Relaxed structures from a DFT study of NF3 adsorbed on bare Pd(111)

They can include metastable forms and reference structures, such as a clean host or a free molecule. Learned potentials proposed many of the starting structures, and made any amorphous part.

A slab (F3NPd64), relaxed in r2SCAN+rVV10 with the first 32 atoms held:
68
Lattice="11.0037 0 0 -5.5019 9.5295 0 0 0 24" pbc="T T F"
Pd 0 1.589 5
Pd 2.751 1.589 5
Pd 5.503 1.589 5
Pd 8.254 1.589 5
Pd -1.375 3.971 5
Pd 1.375 3.971 5
Pd 4.127 3.971 5
Pd 6.878 3.971 5
Pd -2.751 6.354 5
Pd 0 6.354 5
Pd 2.751 6.354 5
Pd 5.503 6.354 5
Pd -4.127 8.736 5
Pd -1.375 8.736 5
Pd 1.375 8.736 5
Pd 4.127 8.736 5
Pd 1.375 0.794 7.246
Pd 4.127 0.794 7.246
Pd 6.878 0.794 7.246
Pd 9.629 0.794 7.246
Pd 0 3.177 7.246
Pd 2.751 3.177 7.246
Pd 5.503 3.177 7.246
Pd 8.254 3.177 7.246
Pd -1.375 5.559 7.246
Pd 1.375 5.559 7.246
Pd 4.127 5.559 7.246
Pd 6.878 5.559 7.246
Pd -2.751 7.942 7.246
Pd 0 7.942 7.246
Pd 2.751 7.942 7.246
Pd 5.503 7.942 7.246
Pd 0.004 0 9.475
Pd 2.751 0.001 9.476
Pd -1.375 2.381 9.478
Pd 1.378 2.393 9.497
Pd 4.13 2.381 9.478
Pd 6.879 2.382 9.479
Pd -2.747 4.765 9.476
Pd 0.011 4.759 9.498
Pd 2.743 4.758 9.497
Pd 5.502 4.765 9.476
Pd -4.124 7.146 9.48
Pd -1.374 7.145 9.476
Pd 1.378 7.148 9.477
Pd 4.129 7.144 9.475
Pd 0.001 9.528 9.479
Pd 2.754 9.528 9.479
Pd 0.001 1.565 11.729
Pd 2.772 1.566 11.73
Pd 5.516 1.581 11.739
Pd 8.261 1.58 11.737
Pd -1.383 3.964 11.729
Pd 4.156 3.964 11.73
Pd 6.888 3.965 11.736
Pd -2.741 6.348 11.739
Pd 5.516 6.348 11.737
Pd 0.002 6.363 11.729
Pd 2.772 6.365 11.728
Pd -4.114 8.726 11.737
Pd -1.364 8.729 11.736
Pd 1.387 8.733 11.736
Pd 4.14 8.729 11.733
Pd 1.386 3.964 11.812
N 1.384 3.968 14.05
F 1.878 2.83 14.667
F 0.151 4.111 14.664
F 2.124 4.967 14.662

A slab (F3NPd64), relaxed in r2SCAN+rVV10 with the first 32 atoms held:
68
Lattice="11.0037 0 0 -5.5019 9.5295 0 0 0 24" pbc="T T F"
Pd 0 1.589 5
Pd 2.751 1.589 5
Pd 5.503 1.589 5
Pd 8.254 1.589 5
Pd -1.375 3.971 5
Pd 1.375 3.971 5
Pd 4.127 3.971 5
Pd 6.878 3.971 5
Pd -2.751 6.354 5
Pd 0 6.354 5
Pd 2.751 6.354 5
Pd 5.503 6.354 5
Pd -4.127 8.736 5
Pd -1.375 8.736 5
Pd 1.375 8.736 5
Pd 4.127 8.736 5
Pd 1.375 0.794 7.246
Pd 4.127 0.794 7.246
Pd 6.878 0.794 7.246
Pd 9.629 0.794 7.246
Pd 0 3.177 7.246
Pd 2.751 3.177 7.246
Pd 5.503 3.177 7.246
Pd 8.254 3.177 7.246
Pd -1.375 5.559 7.246
Pd 1.375 5.559 7.246
Pd 4.127 5.559 7.246
Pd 6.878 5.559 7.246
Pd -2.751 7.942 7.246
Pd 0 7.942 7.246
Pd 2.751 7.942 7.246
Pd 5.503 7.942 7.246
Pd 5.504 0.001 9.478
Pd -1.371 2.382 9.475
Pd 1.376 2.383 9.476
Pd 4.128 2.381 9.479
Pd 6.881 2.381 9.479
Pd -2.75 4.763 9.478
Pd 0.003 4.775 9.497
Pd 2.755 4.763 9.478
Pd 5.504 4.765 9.479
Pd -4.123 7.147 9.477
Pd -1.364 7.141 9.498
Pd 1.368 7.14 9.497
Pd 4.127 7.147 9.476
Pd -5.499 9.528 9.48
Pd -2.749 9.527 9.476
Pd 2.753 9.527 9.475
Pd 0.012 1.579 11.737
Pd 2.763 1.582 11.736
Pd 5.513 1.586 11.736
Pd 8.266 1.582 11.733
Pd -1.374 3.947 11.729
Pd 1.397 3.949 11.73
Pd 4.141 3.963 11.738
Pd 6.886 3.963 11.737
Pd -2.758 6.347 11.729
Pd 2.781 6.347 11.73
Pd 5.513 6.347 11.736
Pd -4.116 8.73 11.739
Pd -1.373 8.745 11.73
Pd 1.397 8.747 11.728
Pd 4.141 8.73 11.737
Pd 0.011 6.347 11.812
N 0.011 6.35 14.052
F 0.6 5.258 14.668
F -1.229 6.389 14.668
F 0.665 7.407 14.662

A slab (F3NPd64), relaxed in r2SCAN+rVV10 with the first 32 atoms held:
68
Lattice="11.0037 0 0 -5.5019 9.5295 0 0 0 24" pbc="T T F"
Pd 0 1.589 5
Pd 2.751 1.589 5
Pd 5.503 1.589 5
Pd 8.254 1.589 5
Pd -1.375 3.971 5
Pd 1.375 3.971 5
Pd 4.127 3.971 5
Pd 6.878 3.971 5
Pd -2.751 6.354 5
Pd 0 6.354 5
Pd 2.751 6.354 5
Pd 5.503 6.354 5
Pd -4.127 8.736 5
Pd -1.375 8.736 5
Pd 1.375 8.736 5
Pd 4.127 8.736 5
Pd 1.375 0.794 7.246
Pd 4.127 0.794 7.246
Pd 6.878 0.794 7.246
Pd 9.629 0.794 7.246
Pd 0 3.177 7.246
Pd 2.751 3.177 7.246
Pd 5.503 3.177 7.246
Pd 8.254 3.177 7.246
Pd -1.375 5.559 7.246
Pd 1.375 5.559 7.246
Pd 4.127 5.559 7.246
Pd 6.878 5.559 7.246
Pd -2.751 7.942 7.246
Pd 0 7.942 7.246
Pd 2.751 7.942 7.246
Pd 5.503 7.942 7.246
Pd 2.753 -0.001 9.48
Pd 8.255 0.001 9.478
Pd -1.373 2.381 9.48
Pd 1.379 2.382 9.475
Pd 4.127 2.383 9.476
Pd 6.879 2.381 9.479
Pd -2.749 4.765 9.479
Pd 0 4.763 9.478
Pd 2.753 4.775 9.497
Pd 5.505 4.763 9.479
Pd -4.126 7.147 9.477
Pd -1.372 7.147 9.476
Pd 1.387 7.141 9.498
Pd 4.119 7.14 9.497
Pd -5.5 9.526 9.475
Pd 0.002 9.527 9.476
Pd 0.013 1.581 11.733
Pd 2.763 1.579 11.737
Pd 5.513 1.582 11.736
Pd 8.264 1.586 11.737
Pd 1.376 3.947 11.729
Pd 4.147 3.949 11.73
Pd -1.367 3.962 11.737
Pd 6.892 3.963 11.739
Pd -2.74 6.347 11.736
Pd -0.008 6.346 11.73
Pd 5.532 6.346 11.731
Pd -4.112 8.73 11.737
Pd -1.366 8.73 11.739
Pd 1.377 8.746 11.73
Pd 4.147 8.747 11.729
Pd 2.762 6.347 11.813
N 2.756 6.351 14.053
F 2.732 5.11 14.667
F 1.69 6.99 14.664
F 3.839 6.953 14.669

A slab (F3NPd64), relaxed in r2SCAN+rVV10 with the first 32 atoms held:
68
Lattice="11.0037 0 0 -5.5019 9.5295 0 0 0 24" pbc="T T F"
Pd 0 1.589 5
Pd 2.751 1.589 5
Pd 5.503 1.589 5
Pd 8.254 1.589 5
Pd -1.375 3.971 5
Pd 1.375 3.971 5
Pd 4.127 3.971 5
Pd 6.878 3.971 5
Pd -2.751 6.354 5
Pd 0 6.354 5
Pd 2.751 6.354 5
Pd 5.503 6.354 5
Pd -4.127 8.736 5
Pd -1.375 8.736 5
Pd 1.375 8.736 5
Pd 4.127 8.736 5
Pd 1.375 0.794 7.246
Pd 4.127 0.794 7.246
Pd 6.878 0.794 7.246
Pd 9.629 0.794 7.246
Pd 0 3.177 7.246
Pd 2.751 3.177 7.246
Pd 5.503 3.177 7.246
Pd 8.254 3.177 7.246
Pd -1.375 5.559 7.246
Pd 1.375 5.559 7.246
Pd 4.127 5.559 7.246
Pd 6.878 5.559 7.246
Pd -2.751 7.942 7.246
Pd 0 7.942 7.246
Pd 2.751 7.942 7.246
Pd 5.503 7.942 7.246
Pd 5.502 0.001 9.472
Pd -1.372 2.378 9.471
Pd 1.379 2.397 9.504
Pd 4.129 2.381 9.47
Pd 6.878 2.386 9.475
Pd -2.749 4.763 9.47
Pd 0.004 4.764 9.471
Pd 2.754 4.765 9.469
Pd 5.507 4.778 9.503
Pd -1.361 7.138 9.495
Pd 1.382 7.148 9.47
Pd 4.13 7.131 9.539
Pd 6.869 7.14 9.499
Pd -5.499 9.526 9.474
Pd -2.752 9.525 9.47
Pd 2.757 9.527 9.471
Pd 0 1.562 11.73
Pd 2.775 1.558 11.734
Pd 5.512 1.584 11.734
Pd 8.258 1.587 11.73
Pd 1.382 3.891 11.727
Pd 4.146 3.943 11.711
Pd -1.381 3.953 11.715
Pd 6.893 3.953 11.734
Pd -2.75 6.352 11.724
Pd -0.049 6.383 11.722
Pd 2.808 6.39 11.718
Pd -4.11 8.742 11.735
Pd -1.377 8.749 11.735
Pd 1.384 8.757 11.719
Pd 4.139 8.766 11.735
Pd 5.536 6.353 11.876
F 1.431 5.528 13.208
N 5.514 6.333 13.835
F 6.251 5.21 14.27
F 6.343 7.38 14.289

A slab (F3NPd64), relaxed in rev-vdW-DF2 with the first 32 atoms held:
68
Lattice="11.0752 0 0 -5.5376 9.5914 0 0 0 24.156" pbc="T T F"
Pd 0 1.599 5.033
Pd 2.769 1.599 5.033
Pd 5.539 1.599 5.033
Pd 8.308 1.599 5.033
Pd -1.384 3.997 5.033
Pd 1.384 3.997 5.033
Pd 4.154 3.997 5.033
Pd 6.923 3.997 5.033
Pd -2.769 6.395 5.033
Pd 0 6.395 5.033
Pd 2.769 6.395 5.033
Pd 5.539 6.395 5.033
Pd -4.154 8.793 5.033
Pd -1.384 8.793 5.033
Pd 1.384 8.793 5.033
Pd 4.154 8.793 5.033
Pd 1.384 0.799 7.293
Pd 4.154 0.799 7.293
Pd 6.923 0.799 7.293
Pd 9.692 0.799 7.293
Pd 0 3.198 7.293
Pd 2.769 3.198 7.293
Pd 5.539 3.198 7.293
Pd 8.308 3.198 7.293
Pd -1.384 5.595 7.293
Pd 1.384 5.595 7.293
Pd 4.154 5.595 7.293
Pd 6.923 5.595 7.293
Pd -2.769 7.994 7.293
Pd 0 7.994 7.293
Pd 2.769 7.994 7.293
Pd 5.539 7.994 7.293
Pd -0.001 0.003 9.534
Pd 2.764 0.004 9.536
Pd 5.534 0.002 9.539
Pd 8.304 0.002 9.539
Pd 4.152 2.399 9.536
Pd 6.919 2.401 9.539
Pd 9.686 2.399 9.536
Pd -2.77 4.799 9.536
Pd 5.533 4.799 9.535
Pd -1.388 7.194 9.535
Pd 1.381 7.198 9.536
Pd 4.151 7.194 9.534
Pd 6.919 7.196 9.54
Pd 1.381 2.413 9.557
Pd 0.008 4.792 9.559
Pd 2.755 4.792 9.557
Pd -0.01 1.583 11.797
Pd 2.779 1.585 11.798
Pd 5.541 1.597 11.809
Pd 8.303 1.597 11.807
Pd -1.402 3.996 11.798
Pd 4.17 3.996 11.799
Pd 6.921 3.997 11.807
Pd -2.77 6.396 11.809
Pd -0.008 6.41 11.799
Pd 2.778 6.412 11.796
Pd 5.54 6.395 11.807
Pd -4.152 8.79 11.807
Pd -1.384 8.792 11.807
Pd 1.385 8.796 11.807
Pd 4.155 8.792 11.804
Pd 1.384 3.997 11.902
N 1.391 3.994 14.166
F 1.882 2.832 14.794
F 0.141 4.151 14.796
F 2.154 4.999 14.792

A slab (F3NPd64), relaxed in vdW-DF2 with the first 32 atoms held:
68
Lattice="11.5682 0 0 -5.7841 10.0183 0 0 0 25.2312" pbc="T T F"
Pd 0 1.671 5.256
Pd 2.892 1.671 5.256
Pd 5.785 1.671 5.256
Pd 8.677 1.671 5.256
Pd -1.446 4.175 5.256
Pd 1.445 4.175 5.256
Pd 4.339 4.175 5.256
Pd 7.231 4.175 5.256
Pd -2.892 6.68 5.256
Pd 0 6.68 5.256
Pd 2.892 6.68 5.256
Pd 5.785 6.68 5.256
Pd -4.339 9.184 5.256
Pd -1.446 9.184 5.256
Pd 1.445 9.184 5.256
Pd 4.339 9.184 5.256
Pd 1.445 0.835 7.618
Pd 4.339 0.835 7.618
Pd 7.231 0.835 7.618
Pd 10.123 0.835 7.618
Pd 0 3.34 7.618
Pd 2.892 3.34 7.618
Pd 5.785 3.34 7.618
Pd 8.677 3.34 7.618
Pd -1.446 5.844 7.618
Pd 1.445 5.844 7.618
Pd 4.339 5.844 7.618
Pd 7.231 5.844 7.618
Pd -2.892 8.349 7.618
Pd 0 8.349 7.618
Pd 2.892 8.349 7.618
Pd 5.785 8.349 7.618
Pd 0.002 0 9.958
Pd 2.89 0.002 9.959
Pd 5.783 0 9.962
Pd 8.677 0 9.962
Pd -1.447 2.505 9.96
Pd 1.447 2.514 9.974
Pd 4.339 2.504 9.96
Pd 7.23 2.506 9.961
Pd -2.89 5.01 9.959
Pd 0.008 5.005 9.975
Pd 2.884 5.004 9.974
Pd 5.783 5.011 9.959
Pd -4.338 7.514 9.962
Pd -1.446 7.513 9.958
Pd 1.446 7.515 9.959
Pd 4.338 7.512 9.958
Pd 0.001 1.652 12.321
Pd 2.908 1.653 12.323
Pd 5.795 1.663 12.331
Pd 8.683 1.663 12.33
Pd -1.451 4.169 12.323
Pd 4.36 4.169 12.322
Pd 7.238 4.169 12.329
Pd -2.884 6.675 12.331
Pd 0.002 6.686 12.322
Pd 2.908 6.687 12.321
Pd 5.795 6.674 12.33
Pd -4.329 9.177 12.33
Pd -1.437 9.178 12.33
Pd 1.455 9.181 12.329
Pd 4.348 9.178 12.328
Pd 1.454 4.17 12.388
N 1.456 4.17 14.935
F 2.083 3.037 15.58
F 0.162 4.195 15.582
F 2.125 5.28 15.576

A slab (F3NPd64), relaxed in rev-vdW-DF2 with the first 32 atoms held:
68
Lattice="11.0752 0 0 -5.5376 9.5914 0 0 0 24.156" pbc="T T F"
Pd 0 1.599 5.033
Pd 2.769 1.599 5.033
Pd 5.539 1.599 5.033
Pd 8.308 1.599 5.033
Pd -1.384 3.997 5.033
Pd 1.384 3.997 5.033
Pd 4.154 3.997 5.033
Pd 6.923 3.997 5.033
Pd -2.769 6.395 5.033
Pd 0 6.395 5.033
Pd 2.769 6.395 5.033
Pd 5.539 6.395 5.033
Pd -4.154 8.793 5.033
Pd -1.384 8.793 5.033
Pd 1.384 8.793 5.033
Pd 4.154 8.793 5.033
Pd 1.384 0.799 7.293
Pd 4.154 0.799 7.293
Pd 6.923 0.799 7.293
Pd 9.692 0.799 7.293
Pd 0 3.198 7.293
Pd 2.769 3.198 7.293
Pd 5.539 3.198 7.293
Pd 8.308 3.198 7.293
Pd -1.384 5.595 7.293
Pd 1.384 5.595 7.293
Pd 4.154 5.595 7.293
Pd 6.923 5.595 7.293
Pd -2.769 7.994 7.293
Pd 0 7.994 7.293
Pd 2.769 7.994 7.293
Pd 5.539 7.994 7.293
Pd 0 -0.001 9.533
Pd 5.535 0.002 9.532
Pd 8.309 0 9.53
Pd 4.153 2.398 9.529
Pd 6.919 2.403 9.534
Pd 9.69 2.396 9.531
Pd 0 4.798 9.532
Pd 2.768 4.798 9.53
Pd 8.305 4.796 9.53
Pd 1.386 7.197 9.53
Pd -2.773 9.589 9.529
Pd 1.384 2.413 9.562
Pd 5.539 4.812 9.563
Pd -1.377 7.188 9.552
Pd 4.154 7.179 9.598
Pd 6.908 7.188 9.562
Pd -0.006 1.578 11.801
Pd 2.784 1.574 11.804
Pd 5.541 1.597 11.804
Pd 8.305 1.601 11.801
Pd 1.384 3.927 11.802
Pd -1.396 3.982 11.787
Pd 4.166 3.971 11.778
Pd 6.932 3.983 11.801
Pd -2.771 6.395 11.794
Pd -0.048 6.423 11.795
Pd 2.814 6.431 11.792
Pd -4.144 8.803 11.801
Pd -1.391 8.806 11.804
Pd 1.387 8.816 11.789
Pd 4.158 8.825 11.801
Pd 5.566 6.397 11.963
F 1.458 5.556 13.325
N 5.484 6.379 13.936
F 6.161 5.219 14.418
F 6.325 7.41 14.443

A slab (F3NPd64), relaxed in vdW-DF2 with the first 32 atoms held:
68
Lattice="11.5682 0 0 -5.7841 10.0183 0 0 0 25.2312" pbc="T T F"
Pd 0 1.671 5.256
Pd 2.892 1.671 5.256
Pd 5.785 1.671 5.256
Pd 8.677 1.671 5.256
Pd -1.446 4.175 5.256
Pd 1.445 4.175 5.256
Pd 4.339 4.175 5.256
Pd 7.231 4.175 5.256
Pd -2.892 6.68 5.256
Pd 0 6.68 5.256
Pd 2.892 6.68 5.256
Pd 5.785 6.68 5.256
Pd -4.339 9.184 5.256
Pd -1.446 9.184 5.256
Pd 1.445 9.184 5.256
Pd 4.339 9.184 5.256
Pd 1.445 0.835 7.618
Pd 4.339 0.835 7.618
Pd 7.231 0.835 7.618
Pd 10.123 0.835 7.618
Pd 0 3.34 7.618
Pd 2.892 3.34 7.618
Pd 5.785 3.34 7.618
Pd 8.677 3.34 7.618
Pd -1.446 5.844 7.618
Pd 1.445 5.844 7.618
Pd 4.339 5.844 7.618
Pd 7.231 5.844 7.618
Pd -2.892 8.349 7.618
Pd 0 8.349 7.618
Pd 2.892 8.349 7.618
Pd 5.785 8.349 7.618
Pd 4.337 2.506 9.948
Pd -2.893 5.009 9.949
Pd -2.896 10.013 9.948
Pd 2.896 10.015 9.949
Pd 5.781 0.002 9.952
Pd -1.445 2.502 9.951
Pd 1.447 2.519 9.989
Pd 7.226 2.51 9.952
Pd 0.004 5.011 9.955
Pd 2.889 5.013 9.953
Pd 5.785 5.03 9.992
Pd -1.433 7.506 9.981
Pd 1.451 7.514 9.952
Pd 4.347 7.496 10.035
Pd 7.215 7.504 9.988
Pd -5.784 10.016 9.951
Pd -0.008 1.639 12.322
Pd 2.914 1.635 12.327
Pd 5.788 1.668 12.324
Pd 8.674 1.672 12.32
Pd 1.446 4.06 12.325
Pd 4.353 4.143 12.294
Pd -1.464 4.154 12.303
Pd 7.242 4.151 12.319
Pd -2.901 6.68 12.312
Pd -0.085 6.729 12.32
Pd 2.966 6.74 12.309
Pd -4.325 9.198 12.319
Pd -1.456 9.207 12.33
Pd 1.447 9.218 12.306
Pd 4.345 9.229 12.324
Pd 5.821 6.682 12.52
F 1.467 5.83 13.786
N 5.762 6.66 14.542
F 6.499 5.469 15.009
F 6.642 7.735 15.034
